First-principles data

HSE predicts that the (101) surface of NiZr4P (space group P4/mcc, No. 124) (4.1 Å thick film) has a theoretical band gap of 0.00 eV.
HSE gives the (100) surface of GaMgNO (space group Pca2_1, No. 29) (5.6 Å thick film) a theoretical band gap of 2.91 eV.
HISS predicts that the (11-20) surface of CdMgS2 (space group R3m, No. 160) (4.1 Å thick film) has a theoretical band gap of 4.15 eV.
r²SCAN gives BeCu2GeSe3Te (space group Cm, No. 8) a theoretical band gap of 0.00 eV.